[HSE06+D3] SSeSi (C2/m, No. 12): shortest S–X distance (X in the first shell) = 2.130 angstrom, distance from sulfur to the furthest atom in its first coordination sphere = 2.130 angstrom
[PBEsol] ordered Cd0.4Zn0.6S0.6Se0.4 (Imm2, No. 44) (remark: doubtful): ε_s = 10.1
[rMGGAC] O3PdTe (P2_1/m, No. 11), biaxial ε_∥ = +1%, (001) plane: theoretical energy band gap = 1.06 eV
[HISS] N2SeZr2 (P6_3/mmc, No. 194), at 12 GPa: theoretical minimum direct band gap = 3.034 eV
[r²SCAN] RbBrCl2 (R-3m): θ_D from the mean sound velocity = 150.8 K
[PBEsol] ordered In0.5Ga0.5BN2 (I-42m, No. 121), biaxial ε_∥ = +0.8%, (110) plane: theoretical minimum direct band gap = 1.803 eV
[r²SCAN] In3N6Sc2Y (C2/m, No. 12): heat of formation = -1.00 eV/atom
[HSE06+D3(BJ)] HfPbSe3Te (P3m1), +0.8% biaxial strain in the (0001) plane: theoretical energy band gap = 0.00 eV
[optB88-vdW] Pb5SnS5Te (P3m1) (remark: without LO-TO splitting): top zone-centre optical mode = 230 1/cm
[BEEF-vdW] Hf2Se (P6_3/mmc, No. 194) (remark: without LO-TO splitting): top zone-centre optical mode = 207 1/cm
[CHGNet 0.3.0+D3(BJ) (machine-learned potential)] ordered NbOI0.5Br1.5 (P1, No. 1), under uniaxial strain of +2% in the [010] direction: strain energy per atom = 1.357 meV per atom, uniaxial stress (tension positive) = 0.844 GPa
[r²SCAN] WC2 (R-3m): theoretical density = 12.57 g/cm^3, average distance from each atom to its closest neighbor = 1.851 angstrom, unit-cell parameter a = 2.755 angstrom, cell length c = 25.06 angstrom, average nearest-neighbor distance at the 3-coordinate C site = 1.725 angstrom
[HSE06+D3] C2CuN3 (Cmcm, No. 63), biaxial ε_∥ = -1%, (010) plane: wavenumber of the lowest-lying optical phonon at the Brillouin zone centre (negative if imaginary) = 19.72 1/cm
[PBEsol] Al2NP (P3m1), +0.8% biaxial strain in the (11-20) plane (remark: without LO-TO splitting): top zone-centre optical mode = 633 1/cm
[r²SCAN] HfMoS8Sn2 (C2/m, No. 12) (remark: without LO-TO splitting): top zone-centre optical mode = 340 1/cm
[HISS+SOC] Ir6TaW (P-6m2, No. 187): theoretical energy band gap = 0.00 eV